Calculated properties

clean (0001) surface of ruthenium, reaction RuO4 → RuO3* + O* at a full inhibitor layer of 1,3-dimethylimidazol-2-ylidene (bound by IMe → C5H7N2* + ½ H2; 3.8 per nm²), less one molecule per cell,, 1.57 nm² surface unit cell, gas-phase pressure of 10 Pa | transition-state theory on rev-vdW-DF2//r²SCAN+rVV10 (remark: not checked against measurements; a structure isn't fully relaxed; from a constrained structure, not a true saddle; its electronic state is in doubt; other bonds change too; with estimated vibrations) | log10(r_net / s⁻¹) per site at 150 °C, competing reactions neglected: 4.3 | log10(r_net / s⁻¹) per site at 250 °C, competing reactions neglected: 4.3 | log10(r_net / s⁻¹) per site at 350 °C, competing reactions neglected: 4.2
amorphous Al2O3 with 7.2 OH per nm², reaction [C2F3O2]* + Mo(CO)6 → [C2F3O2]Mo(CO)5* + CO at a full inhibitor layer of CF3COOH (bound by CF3COOH + OH* → C2O2F3* + H2O; 3.6 per nm²), 1.11 nm² cell, gas at 10 Pa | transition-state theory on ωB97M-V//r²SCAN+rVV10 (remark: not checked against measurements; an unconfirmed saddle; one patch of a glass that a learned potential made; the separated products may be too high; the slab has a lower form; with estimated vibrations) | log10(r_net / s⁻¹) per site at 150 °C, competing reactions neglected: -10.3 | log10(r_net / s⁻¹) per site at 250 °C, competing reactions neglected: -8.3 | log10(r_net / s⁻¹) per site at 350 °C, competing reactions neglected: -6.9
amorphous SiO2 with 4.1 OH per nm², reaction Mo(cht)(CO)3 → Mo(cht)(CO)2* + CO (Mo(cht)(CO)3 = tricarbonyl(cycloheptatriene)molybdenum) at a full inhibitor layer of acetic acid (bound by AcOH + OH* → C2H3O2* + H2O; 3.4 per nm²), less one molecule per cell,, 1.45 nm² cell, gas at 10 Pa | transition-state theory on optB88-vdW//r²SCAN+rVV10 (remark: not checked against measurements; from a constrained structure, not a true saddle; one patch of a glass that a learned potential made; the slab has a lower form; with estimated vibrations) | log10(r_net / s⁻¹) per site at 150 °C, competing reactions neglected: -16.3 | log10(r_net / s⁻¹) per site at 250 °C, competing reactions neglected: -13.4 | log10(r_net / s⁻¹) per site at 350 °C, competing reactions neglected: -11.4
(0001) surface of β-Si3N4 with 6.0 OH and 6.0 NH groups per square nanometre, reaction Ru(tmm)(CO)3 → Ru(tmm)(CO)2* + CO (Ru(tmm)(CO)3 = tricarbonyl(trimethylenemethane)ruthenium) at a full inhibitor layer of bis(dimethylamino)dimethylsilane (bound by SiMe2(NMe2)2 + H* → SiC4H12N* + C2H7N; 2.0 per nm²), 1.50 nm² surface unit cell, gas-phase pressure of 10 Pa | transition-state theory on ωB97M-V//r²SCAN+rVV10 (remark: not checked against measurements; from a constrained structure, not a true saddle; the final products' energy is unknown; the slab has a lower form; with estimated vibrations) | log10(r_net / s⁻¹) per site at 150 °C, competing reactions neglected: -35.4 | log10(r_net / s⁻¹) per site at 250 °C, competing reactions neglected: -28.7 | log10(r_net / s⁻¹) per site at 350 °C, competing reactions neglected: -24.1
non-crystalline HfO2 with 6.7 surface OH groups per square nanometer, reaction O-[C3H9Si]* + Hf(NMe2)4 → O-Hf(NMe2)3* + [C3H9Si]NMe2 (Hf(NMe2)4 = tetrakis(dimethylamido)hafnium) at a full inhibitor layer of (diethylamino)trimethylsilane (bound by SiMe3(NEt2) + H* → SiC3H9* + C4H11N; 2.5 per nm²), less one molecule per cell,, 1.19 nm² surface unit cell, gas-phase pressure of 10 Pa | transition-state theory on ωB97M-V//r²SCAN+rVV10 (remark: not checked against measurements; an unconfirmed saddle; one patch of a glass that a learned potential made; other bonds change too; with estimated vibrations) | log10(r_net / s⁻¹) per site at 150 °C, competing reactions neglected: -12.8 | log10(r_net / s⁻¹) per site at 250 °C, competing reactions neglected: -11.8 | log10(r_net / s⁻¹) per site at 350 °C, competing reactions neglected: -11.1
clean (110) surface of tungsten, reaction HfCl4 → HfCl3* + Cl* at a full inhibitor layer of butyltrihydroxysilane (bound by Si(nBu)(OH)3 → SiC4H11O3* + ½ H2; 5.4 per nm²), 1.48 nm² surface unit cell, gas-phase pressure of 10 Pa | transition-state theory on optB88-vdW//r²SCAN+rVV10 (remark: not checked against measurements; from a constrained structure, not a true saddle; the final products' energy is unknown; the inhibitors move aside, over an unknown barrier; the top may be a constrained point on the way into the layer; with estimated vibrations) | log10(r_net / s⁻¹) per site at 150 °C, competing reactions neglected: -37.1 | log10(r_net / s⁻¹) per site at 250 °C, competing reactions neglected: -30.2 | log10(r_net / s⁻¹) per site at 350 °C, competing reactions neglected: -25.6
TiN(100) (clean surface), reaction MoO2Cl2 → MoO2Cl* + Cl* at a full inhibitor layer of pyridine (bound by pyridine → C5H4N* + ½ H2; 4.5 per nm²), 1.78 nm² surface unit cell, gas-phase pressure of 10 Pa | transition-state theory on rev-vdW-DF2//r²SCAN+rVV10 (remark: not checked against measurements; from a constrained structure, not a true saddle; the adsorbed precursor is ionized, so this holds only at about one per cell; the product can fall back, so it assumes a further step that takes 1 s; the top may be a constrained point on the way into the layer; with estimated vibrations) | log10(r_net / s⁻¹) per site at 250 °C, competing reactions neglected: -3.4 | log10(r_net / s⁻¹) per site at 400 °C, competing reactions neglected: -5.8 | log10(r_net / s⁻¹) per site at 550 °C, competing reactions neglected: -7.3
clean (111) surface of copper, reaction [C4H9S]* + Hf(NMe2)4 → NMe2* + [C4H9S]Hf(NMe2)3 (Hf(NMe2)4 = tetrakis(dimethylamido)hafnium) at a full inhibitor layer of butanethiol (bound by BuSH → C4H9S* + ½ H2; 6.1 per nm²), 1.48 nm² surface unit cell, gas-phase pressure of 10 Pa | transition-state theory on optB88-vdW//r²SCAN+rVV10 (remark: not checked against measurements; a surface atom is drawn up, over an unknown barrier; an inhibitor lifts off the surface, over an unknown barrier; from a constrained structure, not a true saddle; includes a rearrangement of the surface; the final products' energy is unknown; the top may be a constrained point on the way into the layer; with estimated vibrations) | log10(r_net / s⁻¹) per site at 150 °C, competing reactions neglected: -30.6 | log10(r_net / s⁻¹) per site at 250 °C, competing reactions neglected: -25.8 | log10(r_net / s⁻¹) per site at 350 °C, competing reactions neglected: -22.5
Si(100) (2×1) reconstructed surface with every dimer atom capped by one H, reaction SiCl4 → SiCl3* + Cl* (opening one of the surface's Si-Si bonds), 1.18 nm² surface unit cell, gas-phase pressure of 10 Pa | transition-state theory on r²SCAN+rVV10 (remark: this method missed its lab check on sticking probabilities; other bonds change too; with estimated vibrations) | log10(r_net / s⁻¹) per site at 150 °C, competing reactions neglected: -22.1 | log10(r_net / s⁻¹) per site at 250 °C, competing reactions neglected: -17.9 | log10(r_net / s⁻¹) per site at 350 °C, competing reactions neglected: -14.9 | log10(r_net / s⁻¹) per site at 450 °C, competing reactions neglected: -12.8
4H-SiC(0001), with one H on each top Si atom, reaction Si-H* + SiMe3(NMe2) → Si-NMe2* + SiHMe3 (SiMe3(NMe2) = (dimethylamino)trimethylsilane), 0.98 nm² cell, gas at 10 Pa | transition-state theory on r²SCAN+rVV10 (remark: this method missed its lab check on sticking probabilities; on the hexagonally stacked one of this polytype's two terraces; with estimated vibrations) | log10(r_net / s⁻¹) per site at 150 °C, competing reactions neglected: -40.0 | log10(r_net / s⁻¹) per site at 250 °C, competing reactions neglected: -32.9 | log10(r_net / s⁻¹) per site at 350 °C, competing reactions neglected: -28.0 | log10(r_net / s⁻¹) per site at 450 °C, competing reactions neglected: -24.4
clean (110) surface of molybdenum, reaction Mo(C6H6)2 → C12H11Mo* + H* (by C-H scission) at a full inhibitor layer of (dimethylamino)trimethylsilane (bound by SiMe3(NMe2) → SiC5H14N* + ½ H2; 2.0 per nm²), less one molecule per cell,, 1.54 nm² surface unit cell, gas-phase pressure of 10 Pa | transition-state theory on r²SCAN+rVV10 (remark: not checked against measurements; a structure isn't fully relaxed; with estimated vibrations) | log10(r_net / s⁻¹) per site at 150 °C, competing reactions neglected: 4.2 | log10(r_net / s⁻¹) per site at 250 °C, competing reactions neglected: 4.2 | log10(r_net / s⁻¹) per site at 350 °C, competing reactions neglected: 4.1
non-crystalline TiO2 with 4.1 surface OH groups per square nanometer, reaction C5H7O2* + H* → Hacac at a full inhibitor layer of acetylacetone (enol) (bound by Hacac + OH* → C5H7O2* + H2O; 2.0 per nm²), surface cell area 1.46 nm² | transition-state theory on ωB97M-V//r²SCAN+rVV10 (remark: r2SCAN+rVV10 missed its lab check on layers' densities and losses; a higher saddle may lie on the way; one patch of a glass that a learned potential made; the loss may only thin the layer) | log10(r_net / s⁻¹) per site at 150 °C, competing reactions neglected: -4.1 | log10(r_net / s⁻¹) per site at 250 °C, competing reactions neglected: 0.2 | log10(r_net / s⁻¹) per site at 350 °C, competing reactions neglected: 3.1 | log10(r_net / s⁻¹) per site at 450 °C, competing reactions neglected: 5.2